{"formula": "tetragonal BaNdCo₂O₅", "sg": "No. 123", "xc": "HSE06 hybrid DFT", "remark": "4f levels left out", "calculated VBM–CBM gap [eV]": 0.00}
{"formula": "ICl2", "sg": "P1", "xc": "r2SCAN+rVV10", "calculated VBM–CBM gap [eV]": 1.98}